First-principles data

1. K2N2O5 (P1): HSE calculated E_g 4.2 eV
2. orthorhombic dimanganese boride (Fddd): r²SCAN shear modulus of elasticity 181 GPa, E-modulus 428 GPa